Computed values

Q: What does r2SCAN give for the bcc W(110)–fcc Cu(111) heterointerface (interfacial N, Γ = 7 atoms/nm²) (listed from the bottom up, matched at 14:18 surface cells, strained by up to 1.3%, each crystal's close-packed rows turned from the last one's by 6°) (remark: an idealized interface; a lower structure may exist)?
A: The mean net Bader charge on interlayer N is -1.39 e, the min. N-Cu interatomic distance, d$_{min}$ is 1.89 Å and the min. N-W interatomic distance, d$_{min}$ is 2.00 Å.